{"formula": "dried amorphous SiO2, with strained, exposed Si and 1.4 free OH per nm²", "case": "reaction SiH3Me → SiCH5* + H* (SiH3Me = methylsilane), 1.45 nm² cell, gas at 10 Pa", "xc": "transition-state theory on ωB97M-V//r²SCAN+rVV10", "remark": "r2SCAN+rVV10 missed its lab check on sticking probabilities; one patch of a glass that a learned potential made; the product can fall back, so it assumes a further step that takes 1 s; the slab has a lower form; with estimated vibrations", "log10(r_net / s⁻¹) per site at 150 °C, competing reactions neglected": -1.1, "log10(r_net / s⁻¹) per site at 250 °C, competing reactions neglected": -0.8, "log10(r_net / s⁻¹) per site at 350 °C, competing reactions neglected": -1.1, "log10(r_net / s⁻¹) per site at 450 °C, competing reactions neglected": -2.6}